Calculated properties

formula	space group	system	functional	result
Ca₂BrI₃	P3m1	lattice fixed to that of Pb₂BrI₃	PBE+D3(BJ)	lowest optical phonon at the zone centre (negative if imaginary) 13.99 cm⁻¹; mean electronic relative permittivity 3.504; long-wavelength refractive index (mean over directions) 1.872; birefringence (extraordinary less ordinary index) -0.111
BiSc₂LaO₆	R3	-	r2SCAN+D3(BJ)-ATM	lowest optical phonon at the zone centre (negative if imaginary) 84.24 cm⁻¹
Nb₂S₅	I4/mmm	-	MACE-MPA-0 (machine-learned potential)	lowest optical phonon at the zone centre (negative if imaginary) -94.30 cm⁻¹
SrLi₄Se₂I₂	P4/mmm	-	MACE-MPA-0 (machine-learned potential)	lowest optical phonon at the zone centre (negative if imaginary) 22.44 cm⁻¹
HfSiSe	P4/nmm	(001)-plane biaxial strain: +2%, cell clamped out of plane	PBEsol	lowest optical phonon at the zone centre (negative if imaginary) 87.91 cm⁻¹
CsCl-type ZnY	-	-2% biaxial strain parallel to (111)	PBE	lowest optical phonon at the zone centre (negative if imaginary) 151.0 cm⁻¹
alpha-GeTe	-	-0.75% biaxial strain parallel to (0001)	revPBE	lowest optical phonon at the zone centre (negative if imaginary) 126.3 cm⁻¹
Al₂AsSb	P3m1	uniaxial strain ε = +3% along [11̄00]	PET-OMat-S (machine-learned potential)	lowest optical phonon at the zone centre (negative if imaginary) 57.30 cm⁻¹
CuMo₃WTa	R3m	-	MACE-MPA-0 (machine-learned potential)	lowest optical phonon at the zone centre (negative if imaginary) 81.95 cm⁻¹
InAl2GaO6	R3	-	MACE-MPA-0 (machine-learned potential)	lowest optical phonon at the zone centre (negative if imaginary) 159.8 cm⁻¹
NaAlZr2O6	P4/mmm	-	MACE-MPA-0 (machine-learned potential)	lowest optical phonon at the zone centre (negative if imaginary) -331.2 cm⁻¹
NiO₂	-	2D form	PW91	lowest optical phonon at the zone centre (negative if imaginary) 481.0 cm⁻¹